Task: estimate the r2SCAN+rVV10 result for a single W atom adsorbed on Cu(111) at a biaxial strain of −3%.
Answer: closest Cu separation at the energetically most favourable adsorption site 2.45 Å, height h at the preferred adsorption site, above the top atom of the clean surface 1.96 Å, Bader charge q in the most favorable site 0.30 e and absolute value of the Hirshfeld-projected spin moment on the adatom, most stable site 3.76 μ_B